First-principles data

crystal	system	theory	remark	result
(1̄11)-oriented monoclinic HfO₂ after surface hydroxylation (2.3 × 10¹⁴ terminal and 2.3 × 10¹⁴ bridging OH groups/cm²)	F atom (bonded to W, and to Hf of the surface; one of 3 alike) of intact adsorbed WF6, surface coverage 0.76 nm⁻²	r2SCAN ΔSCF on r2SCAN+rVV10 geometries	not checked against measurements	F 1s binding energy minus that of F bonded to W in gaseous WF₆ -3.31 eV; initial-state part of BE(F 1s) − BE(1s of W-bonded F in WF₆ gas) -1.84 eV; final-state contribution to the F 1s core-level shift relative to F bonded to W in gas-phase WF₆ -1.47 eV
amorphous SiO₂ bearing 4.1 silicon-bound CH₃ groups per square nanometer	F atom (in BF2; bonded to B; one of 2 alike) of reacted BF3 (split into CH3BF2 (with CH3 from the slab, with no bond to the surface) and F (on Si)), surface coverage 0.69 nm⁻²	HSE06 ΔSCF on r2SCAN+rVV10 geometries	not checked against measurements; one small patch, and a learned potential made the glass; other products may be lower	F 1s binding energy minus that of F bonded to B in gaseous BF₃ -2.96 eV
clean α-Al₂O₃(0001) surface	F atom (bonded to Mo; F-Mo 1.85 Å) of intact adsorbed MoF6, surface coverage 0.73 nm⁻²	r2SCAN ΔSCF on r2SCAN+rVV10 geometries	not checked against measurements; partly dissociated, with a bond stretched by over 18%; at best metastable, as a reacted form is lower; a bond of the surface opens; less sure, as electrons probably drifted into a level that the hole pulls down; a charge-transfer final state, so the main line may lie higher	F 1s binding energy minus that of F bonded to Mo in gaseous MoF₆ -3.28 eV; final-state contribution to the F 1s core-level shift relative to F bonded to Mo in gas-phase MoF₆ -1.51 eV